Computed values

orthorhombic Ga<sub>7</sub>P<sub>3</sub>As<sub>3</sub>Sb in No. 44, Fe at the Ga position (site 7 of 7), 1 of 14 replaced by HSE06 hybrid DFT -> calculated E<sub>LUMO</sub> − E<sub>HOMO</sub> 0.488 eV, net magnetic moment of the simulation cell (spin only) 5 μB, largest on-site spin moment 3.820 μB
orthorhombic InCaCl<sub>3</sub> in No. 63, neutral H interstitial, 30 atoms per supercell by Hartree-Fock -> calculated E<sub>LUMO</sub> − E<sub>HOMO</sub> 7.275 eV